{"formula": "carbon", "sg": "Fd-3m", "case": "Ce on a lattice site", "xc": "G0W0 from r2SCAN + r2SCAN relaxation energies", "remark": "not converged with the cell's size; less sure for a partly filled d or f shell; the host's gap may be too narrow; a doubtful quasiparticle; not checked against measurements", "ε(+1/0) − Ev [eV]": 1.79}
{"formula": "α-cristobalite SiO2 (101) with silanol number αOH = 4.9 nm⁻² (single silanols)", "case": "In atom (bonded to 3 Cl, and to O of the surface) of intact adsorbed InCl3, adsorption density 0.61 nm⁻²", "xc": "r2SCAN+rVV10", "smallest bond length d(In–Cl) [Å]": 2.31, "largest bonded In–Cl distance [Å]": 2.35, "distance from adsorbate In to the bonded surface O atom [Å]": 2.21, "perpendicular height above the outermost heavy atom of the adsorbate-free substrate [Å]": 2.0}
{"formula": "clean (110) surface of NiAl", "case": "intact adsorbed SiF4, adsorption density 1.08 nm⁻²", "xc": "r2SCAN on r2SCAN+rVV10 geometries", "remark": "partly dissociated, with a bond stretched by over 18%", "work function of the adsorbate-covered surface [eV]": 5.59}
{"formula": "gaseous MoO", "case": "name: molybdenum monoxide", "xc": "r2SCAN-D4//ωB97X-D3(BJ)", "remark": "not checked against measurements; a ground state's spin is unsure", "electron affinity E(optimized neutral) − E(optimized anion) [eV]": 0.88, "VDE of the anion [eV]": 0.87}
{"formula": "Si", "sg": "Fd-3m", "case": "interstitial Al at the Lomer edge dislocation, Burgers vector 1/2⟨110⟩, line along ⟨110⟩, glide plane (001), core structure: 5/7 ring, one defect per 15.4 Å of line", "xc": "HSE06 on r2SCAN geometries", "remark": "the same calculation in r2SCAN missed its lab check; the crystal between the cell's cores is strongly sheared", "segregation energy from the bulk (charge state +1) to the dislocation core (charge state -1), Fermi level at mid-gap, sign chosen so that positive means attraction [eV]": 1.45, "defect–dislocation interaction energy at defect charge q = +1, with attraction counted as positive [eV]": 1.26}
{"formula": "tungsten", "sg": "Im-3m", "case": "free-standing 0.67 nm thick (110) film, 3 atomic layers thick, [1-1-1] transport direction, T = 300 K", "xc": "RPBE on rescaled r2SCAN geometries", "remark": "not checked against measurements", "ballistic Landauer conductance per unit width at μ − EF = -0.2 eV [G₀/nm]": 13.4, "ballistic Landauer conductance per unit width at μ − EF = -0.1 eV [G₀/nm]": 12.9, "ballistic Landauer conductance per unit width at μ − EF = +0.1 eV [G₀/nm]": 11.8, "ballistic Landauer conductance per unit width at μ − EF = +0.2 eV [G₀/nm]": 12.0}
{"formula": "amorphous Ga2O3", "case": "O atom (bonded to 3 Ga; 3.43 Å from the defect) at an O vacancy holding two H (charge +2; as one H on metal and a hydroxyl; the missing O was bonded to 3 Ga; nearest metals Ga at 1.8 Å, Ga at 1.9 Å, Ga at 2.2 Å, Ga at 2.8 Å and Ga at 2.9 Å)", "xc": "HSE06 on r2SCAN geometries", "remark": "such values missed their lab check; a learned potential made the glass", "¹⁷O quadrupolar coupling constant C_Q [MHz]": 5.23}
{"formula": "amorphous Al2O3 MIM capacitor with W(110) electrodes", "case": "mean line of the regular O atoms 3 to 5.5 Å from the metal in the amorphous Al2O3 in a stack", "xc": "PBEsol on r2SCAN geometries", "remark": "one small model of the interface; the stack has a lower, rebuilt form", "standard deviation of the initial-state O 1s core-level shift across atoms [eV]": 0.39}
{"formula": "cobalt aluminide", "sg": "Pm-3m", "case": "interstitial Cl atom, most favorable position, Cl surrounded by 4 Co and 2 Al atoms, supplied by HCl decomposition with H2 evolution", "xc": "RPBE on rescaled r2SCAN geometries", "remark": "not checked against measurements; run without spin, though r2SCAN would give the crystal moments; the small cell strains the interstitial, raising its energy", "dissolution energy neglecting zero-point vibrations [eV]": 7.94, "ZPE-corrected solution energy (ZPE from r2SCAN) [eV]": 7.97}
{"formula": "the reactant complex of the gas-phase ligand exchange AlH(CH3)2 + BH3 → AlH2(CH3) + BH2CH3", "case": "singlet", "xc": "r2SCAN-D4//ωB97X-D3(BJ)", "remark": "not checked against measurements", "enthalpy at 298 K with respect to the infinitely separated reactants [kJ/mol]": -190.6}
{"formula": "SiO2 on 3C-SiC(001)", "case": "Si atom (bonded to 1 H at 1.44 Å, 1 O at 1.61 Å and 2 C at 1.85 Å; 0.8 Å into the 3C-SiC from the interface) in a stack", "xc": "PBEsol ΔSCF on HSE06 geometries", "remark": "atoms' shifts narrowly missed their lab check; one small model of the interface; the frozen core made Si's shifts 12% too large in test molecules", "core-level Si 2p binding-energy shift (relative to the mean line inside the 3C-SiC) [eV]": -0.05, "initial-state part of the Si 2p shift (relative to the mean line inside the 3C-SiC) [eV]": -0.48, "final-state (screening) part of the Si 2p shift (relative to the mean line inside the 3C-SiC) [eV]": 0.43}
{"formula": "loss of one H atom from adsorbed CH3CHCH to the Ni/Si-terminated NiSi(111) surface, leaving CH3CCH* and H*", "xc": "harmonic transition-state theory on optB88-vdW//rev-vdW-DF2", "remark": "the same calculation in rev-vdW-DF2 missed its lab check on barriers", "log10(kf/s⁻¹) at 200 °C": -0.2, "log10(kf/s⁻¹) at 300 °C": 2.1, "log10(kf/s⁻¹) at 400 °C": 3.8, "log10 of the backward rate constant in site⁻¹ s⁻¹ at 300 °C and unit coverages": 1.9}
{"formula": "amorphous SiOCN containing 11 atomic percent hydrogen (modeled as Si40O40N18C10H14)", "case": "one CO2 molecule, at rest in the lowest-energy site of one cell, centered 2.89 Å from the nearest atom of the pristine glass, shortest contact O–H 2.57 Å", "xc": "r2SCAN+rVV10", "remark": "the glass is a bond-switching model; for the intact gas, which may also react with the glass", "QTAIM charge of the molecule [e]": -0.02, "length of the molecule's longest bond [Å]": 1.170, "displacement of the most displaced atom of the amorphous host [Å]": 0.08, "deformation energy of the glass [eV]": 0.01}
{"formula": "amorphous In-Ga-Zn oxide (In:Ga:Zn = 10:1:1)", "case": "Ga atom (with a share of the trapped electrons; neighbours O at 1.82, 1.89 and 1.89 Å; nearest metal In at 3.05 Å; 1.81 Å from the defect) at an O vacancy (charge 0; the missing O was bonded to 2 In and 1 Ga; nearest metals Ga at 1.8 Å, In at 2.1 Å, In at 2.6 Å, In at 3.1 Å and In at 3.2 Å)", "xc": "LAK ΔSCF on r2SCAN geometries", "remark": "not checked against measurements; a learned potential made the glass; it may ionize in a larger cell", "Ga 2p chemical shift in binding energy, referenced to the average of all Ga sites in the defect-free film [eV]": -0.85}
{"formula": "O interstitial in 1:1:4 (In:Ga:Zn) amorphous In-Ga-Zn oxide", "case": "at a site where it rests at charge 0 as a peroxide ion, with O bonded to Zn at 1.94 Å, Zn at 2.02 Å, Zn at 2.26 Å, and O bonded to In at 2.11 Å, In at 2.19 Å", "xc": "HISS", "remark": "a learned potential made the glass; not checked against measurements, and a related check on crystals missed; one site in one model", "Ec − ε(0/-2) [eV]": 1.07, "ε(0/-2) − Ev [eV]": 2.17}
{"formula": "gaseous OCH2CF3", "case": "name: 2,2,2-trifluoroethoxyl radical", "xc": "ωB97X-D3(BJ)", "Hirshfeld ρ_spin(C not bonded to H)": 0.00, "integrated spin density on each F atom (Hirshfeld partitioning)": 0.00}